Simulation summary

[LAK on r2SCAN geometries] InP (F-43m) with Te on 3.7% of the P sites (7.3×10²⁰ cm⁻³), periodic array of neutral dopants, at the undoped r2SCAN+rVV10 lattice, no spin-orbit coupling (remark: the same calculation in HSE06 missed its lab check; the sampled k-points may miss some valleys): Fermi energy EF above the valence-band maximum (VBM) = 2.424 eV, shift of the absorption edge to higher energy = 0.910 eV, electron optical mass = 0.300 m_e, ωp (unscreened) = 1.83 eV
[r2SCAN+rVV10] GaN(10-10)-supported Mo_6 cluster (bare support), lowest form found, unreacted with the surface (remark: this method missed its lab check; a larger cell may hold a lower, longer shape; the flat form isn't level): −E_form per atom of the adsorbed cluster, relative to isolated adatoms (positive = stable) = 1.48 eV, single-atom removal energy, referenced to an isolated adatom on the surface = 2.08 eV, formation energy per atom relative to the bulk metal = 1.89 eV, E_bind per atom, free-atom reference (positive = stable) = 4.09 eV
[a collision-limit estimate on r2SCAN-D4//PBE0-D3(BJ)] gas-phase reaction AlMeCl2(C2H4) → AlMeCl2 + C2H4 (remark: not checked against measurements): upper bound on log10(k∞/s⁻¹) at 200 °C = 12.0, upper bound on log10(k∞/s⁻¹) at 300 °C = 12.8
[r2SCAN on r2SCAN+rVV10 geometries] unsupported 6-cation-layer (001) slab cleaved from ferroelectric o-ZrO2 (Pca21), polar axis c, with 2 × (OH⁻ added on the positive face and H⁺ added on the negative face) per 27 Å² cell, faces named by its polarization as cut (remark: not checked against measurements; the film left that phase as it relaxed, and what it became depends on the search): surface excess energy per unit area relative to the parent crystal and gaseous H2O at 0 K, averaged over both sides = 0.262 J/m², ΔE vs. bulk m-phase (P21/c) and free H2O at 0 K = 122.7 meV per cation
[RPBE//rev-vdW-DF2] CH3NC(CH3)NCH(ads) → CH3NC(CH3)NC(ads) + H(ads) on the Cu(111) surface: activation energy from the adsorbed reactant = 0.80 eV
[DFT (PBEsol)] C at the Cu(111)/TaN(0001) coincidence interface with N-terminated WC-type TaN, one solute atom per 0.66 nm², matched at 4:3 surface cells, rotated by 30°, TaN strained by -0.6% and -0.6% (remark: the same calculation in r2SCAN missed its lab check; an idealized interface, with no sites tried inside the TaN; the fracture surfaces are metastable): free-surface minus interface segregation energy per solute atom (Rice-Wang, negative = embrittling), with the solute on the TaN fracture surface = -1.28 eV
[r2SCAN+rVV10] nonpolar o-phase (Pbcn) HfO2 (100) film with 8 layers of metal ions and vacuum on both sides, indexed on a 4.9 × 5.7 × 5.2 Å cell, bare (remark: not checked against measurements): average bond length in cation layer 1 from the surface (averaged over both surfaces) = 2.010 Å, average bond length in cation layer 2 from the surface (averaged over both surfaces) = 2.081 Å, average bond length in cation layer 3 from the surface (averaged over both surfaces) = 2.082 Å, average bond length in cation layer 4 from the surface (averaged over both surfaces) = 2.082 Å
[harmonic transition-state theory on r2SCAN+rVV10//rev-vdW-DF2] H-elimination step cyclo[C(CCH)CHCH(O)CHCHCH]* → cyclo[C(CC)CHCH(O)CHCHCH]* + H* on an Mo(111) slab (remark: the same calculation in rev-vdW-DF2 missed its lab check on barriers): 200 °C forward rate constant, log10(k/s⁻¹) = 11.4, 300 °C forward rate constant, log10(k/s⁻¹) = 11.8, 400 °C forward rate constant, log10(k/s⁻¹) = 12.0, log10(k_rev/s⁻¹) at 300 °C, per site at unit coverages = 5.0